Computed values

Task: estimate the r2SCAN+SOC result for CdAu$_2$Al in #123.
Answer: calculated band gap 0.00 eV

Task: estimate the HSEsol result for Sc$_6$YInO$_{12}$ in #148.
Answer: calculated band gap 5.84 eV